First-principles data

[r²SCAN] Th2CN (R-3m): computed band gap = 0.00 eV
[r²SCAN] Ag6Zn2Si (P-62m): bulk modulus = 106 GPa
[r2SCAN+rVV10] PHF4 (Cmcm): volume = 12.4 Å³/atom
[r²SCAN] GaSbO4 (P-42_1m): formation energy = -1.80 eV/atom
[r²SCAN] Ti3VSi4 (Pm): bulk modulus = 162 GPa
[r²SCAN] o-MgB12C2: formation energy = -0.19 eV/atom
[r2SCAN+U] CuCrO4 (Cmcm): computed least direct gap = 1.77 eV
[GGA-PBEsol] Sc3S4 (Cmmm), wavelength: 1064, thickness: 10: contrast of the reflectance between polarisations at 1064 nm = 69 points
[r²SCAN] La2Rh3CuGe4(104) surface (P-4m2): surface energy = 1.14 J/m2
[r²SCAN] Nb17V6Tc8O16 (I4/mmm): volume = 12.9 Å³/atom
[r²SCAN] Al2SiB2 (P3m1): density = 2.94 g/cm³, cohesive energy = 4.73 eV/atom, states at Fermi level = 0.081 per eV per atom
[r²SCAN] In8Sn2O15 (C2/c): resistivity times mean free path = 40.9 10⁻¹⁶ Ω m², resistivity times mean free path, along the best axis = 35.7 10⁻¹⁶ Ω m², resistivity times mean free path, along the worst axis = 53.7 10⁻¹⁶ Ω m², spin polarisation of the current, negative for the minority spin = 0.00 %